Q: What does PBE+D3(BJ) give for trigonal Te2 Zr1 (P-3m1)?
A: The resistivity times mean free path, ρλ (in the basal plane) is 22.04 10⁻¹⁶ Ω m² and the resistivity times mean free path, ρλ (along c) is 63.16 10⁻¹⁶ Ω m².

Task: estimate the PBEsol result for hexagonal Mg1 Pb1 (P63/mmc).
Answer: resistivity times mean free path, ρλ (in the basal plane) 10.49 10⁻¹⁶ Ω m² and resistivity times mean free path, ρλ (along c) 10.68 10⁻¹⁶ Ω m²

Task: estimate the PBEsol result for tetragonal Cu1 Ru1 Ti2 (P4mm).
Answer: resistivity times mean free path, ρλ (in the basal plane) 10.49 10⁻¹⁶ Ω m² and resistivity times mean free path, ρλ (along c) 8.650 10⁻¹⁶ Ω m²

Q: What does PBE give for hexagonal close-packed Pb?
A: The resistivity times mean free path, ρλ (in the basal plane) is 9.500 10⁻¹⁶ Ω m² and the resistivity times mean free path, ρλ (along c) is 8.309 10⁻¹⁶ Ω m².

Task: estimate the PBEsol result for rhombohedral C2 Nb1 Ti1 (R-3m).
Answer: resistivity times mean free path, ρλ (in the basal plane) 10.08 10⁻¹⁶ Ω m² and resistivity times mean free path, ρλ (along c) 9.801 10⁻¹⁶ Ω m²

Task: estimate the PBE result for hexagonal Ag1 Al2 Ti1 (P-6m2).
Answer: resistivity times mean free path, ρλ (in the basal plane) 13.03 10⁻¹⁶ Ω m² and resistivity times mean free path, ρλ (along c) 39.63 10⁻¹⁶ Ω m²

Task: estimate the PBE result for tetragonal C1 N1 Ta1 Ti1 (P4/mmm) (in the unit cell of TiHfCN).
Answer: resistivity times mean free path, ρλ (in the basal plane) 7.495 10⁻¹⁶ Ω m² and resistivity times mean free path, ρλ (along c) 7.324 10⁻¹⁶ Ω m²

Q: What does PBEsol give for tetragonal Ni1 Rh1 Ru1 (I4mm)?
A: The resistivity times mean free path, ρλ (in the basal plane) is 4.488 10⁻¹⁶ Ω m² and the resistivity times mean free path, ρλ (along c) is 6.307 10⁻¹⁶ Ω m².

Task: estimate the PBEsol result for rhombohedral C1 Nb1 Ti1 (R3m).
Answer: resistivity times mean free path, ρλ (in the basal plane) 11.27 10⁻¹⁶ Ω m² and resistivity times mean free path, ρλ (along c) 8.111 10⁻¹⁶ Ω m²

Task: estimate the PBEsol result for hexagonal N2 Ta1 W1 (P-6m2).
Answer: resistivity times mean free path, ρλ (in the basal plane) 8.424 10⁻¹⁶ Ω m² and resistivity times mean free path, ρλ (along c) 8.513 10⁻¹⁶ Ω m²

Task: estimate the PBEsol result for trigonal Li1 Te2 Ti1 (P-3m1).
Answer: resistivity times mean free path, ρλ (in the basal plane) 14.99 10⁻¹⁶ Ω m²

Task: estimate the PBE result for hexagonal Si1 W1 (P-6m2).
Answer: resistivity times mean free path, ρλ (in the basal plane) 21.59 10⁻¹⁶ Ω m² and resistivity times mean free path, ρλ (along c) 13.91 10⁻¹⁶ Ω m²

Task: estimate the PBEsol result for hexagonal Ag1 In1 (P-6m2).
Answer: resistivity times mean free path, ρλ (in the basal plane) 10.72 10⁻¹⁶ Ω m² and resistivity times mean free path, ρλ (along c) 11.62 10⁻¹⁶ Ω m²

Task: estimate the PBE result for trigonal Ag2 Au1 Cd1 (P3m1) (in the unit cell of AuAg2In).
Answer: resistivity times mean free path, ρλ (in the basal plane) 9.998 10⁻¹⁶ Ω m² and resistivity times mean free path, ρλ (along c) 11.00 10⁻¹⁶ Ω m²

Task: estimate the PBEsol result for hexagonal N2 Ta1 Zr1 (P-6m2).
Answer: resistivity times mean free path, ρλ (in the basal plane) 18.72 10⁻¹⁶ Ω m², resistivity times mean free path, ρλ (along c) 7.536 10⁻¹⁶ Ω m², Poisson's ratio (Hill average) 0.263, longitudinal speed of sound in a polycrystal 6.929 km/s, transverse speed of sound in a polycrystal 3.929 km/s and elastic Debye temperature 584.0 K

Task: estimate the PBEsol result for trigonal Al1 Cu1 (P3m1).
Answer: resistivity times mean free path, ρλ (in the basal plane) 10.16 10⁻¹⁶ Ω m² and resistivity times mean free path, ρλ (along c) 9.751 10⁻¹⁶ Ω m²

Task: estimate the PBE result for WC-type MoP (at 4.5 GPa).
Answer: resistivity times mean free path, ρλ (in the basal plane) 12.61 10⁻¹⁶ Ω m² and resistivity times mean free path, ρλ (along c) 8.985 10⁻¹⁶ Ω m²

Task: estimate the PBEsol result for tetragonal Ag1 Bi1 (P4/mmm).
Answer: resistivity times mean free path, ρλ (in the basal plane) 8.967 10⁻¹⁶ Ω m² and resistivity times mean free path, ρλ (along c) 11.94 10⁻¹⁶ Ω m²

Q: What does PBEsol give for hexagonal Cu2 La1 (P6/mmm)?
A: The resistivity times mean free path, ρλ (in the basal plane) is 9.535 10⁻¹⁶ Ω m² and the resistivity times mean free path, ρλ (along c) is 15.96 10⁻¹⁶ Ω m².

Q: What does PBE give for alpha-Ti (P63/mmc)?
A: The resistivity times mean free path, ρλ (in the basal plane) is 12.35 10⁻¹⁶ Ω m² and the resistivity times mean free path, ρλ (along c) is 9.782 10⁻¹⁶ Ω m².

Task: estimate the PBEsol result for L11 PtCu.
Answer: resistivity times mean free path, ρλ (in the basal plane) 6.522 10⁻¹⁶ Ω m² and resistivity times mean free path, ρλ (along c) 14.56 10⁻¹⁶ Ω m²

Task: estimate the PBE result for trigonal C1 Hf1 Mo1 N1 (P3m1).
Answer: resistivity times mean free path, ρλ (in the basal plane) 11.42 10⁻¹⁶ Ω m² and resistivity times mean free path, ρλ (along c) 124.1 10⁻¹⁶ Ω m²

Q: What does rev-vdW-DF2 give for 1T-PdSe2?
A: The resistivity times mean free path, ρλ (in the basal plane) is 12.88 10⁻¹⁶ Ω m².

Task: estimate the PBE+D3(BJ) result for trigonal Pt1 Se1 Te1 (P3m1).
Answer: resistivity times mean free path, ρλ (in the basal plane) 18.67 10⁻¹⁶ Ω m² and resistivity times mean free path, ρλ (along c) 22.38 10⁻¹⁶ Ω m²

Q: What does PBE+D3(BJ) give for 3R-TaS2?
A: The resistivity times mean free path, ρλ (in the basal plane) is 10.99 10⁻¹⁶ Ω m² and the resistivity times mean free path, ρλ (along c) is 344.8 10⁻¹⁶ Ω m².

Q: What does PBEsol give for D022 TaNi3 (I4/mmm)?
A: The resistivity times mean free path, ρλ (in the basal plane) is 12.08 10⁻¹⁶ Ω m² and the resistivity times mean free path, ρλ (along c) is 16.27 10⁻¹⁶ Ω m².

Task: estimate the PBEsol result for rhombohedral Ir1 Ru1 (R-3m).
Answer: resistivity times mean free path, ρλ (in the basal plane) 3.899 10⁻¹⁶ Ω m² and resistivity times mean free path, ρλ (along c) 5.182 10⁻¹⁶ Ω m²

Q: What does PBEsol give for ZrNbC2 (R-3m)?
A: The resistivity times mean free path, ρλ (in the basal plane) is 11.44 10⁻¹⁶ Ω m² and the resistivity times mean free path, ρλ (along c) is 9.744 10⁻¹⁶ Ω m².

Task: estimate the LDA result for alpha-Hf (at 4.5 GPa).
Answer: resistivity times mean free path, ρλ (in the basal plane) 14.92 10⁻¹⁶ Ω m² and resistivity times mean free path, ρλ (along c) 10.76 10⁻¹⁶ Ω m²

Q: What does PBEsol give for rhombohedral C1 N1 Nb1 Zr1 (R3m)?
A: The resistivity times mean free path, ρλ (in the basal plane) is 8.161 10⁻¹⁶ Ω m² and the resistivity times mean free path, ρλ (along c) is 12.82 10⁻¹⁶ Ω m².

Q: What does PBEsol give for tetragonal Ga2 Pt1 Rh1 (P4/mmm)?
A: The resistivity times mean free path, ρλ (in the basal plane) is 7.789 10⁻¹⁶ Ω m² and the resistivity times mean free path, ρλ (along c) is 20.88 10⁻¹⁶ Ω m².

Task: estimate the PBEsol result for NiAs-type RhBi (P63/mmc).
Answer: resistivity times mean free path, ρλ (in the basal plane) 8.365 10⁻¹⁶ Ω m² and resistivity times mean free path, ρλ (along c) 11.51 10⁻¹⁶ Ω m²